Computed values

Zn₃MgSTe₃ in #38 was studied in MS2 (remark: doubtful: it includes the strain energy of another functional's geometry), where its formation enthalpy equals -0.54 eV per atom.
HfBaSb₂O₈ in #12 (-1.5% biaxial strain in the (001) plane) was studied in HSE06, where its calculated bandgap equals 4.41 eV.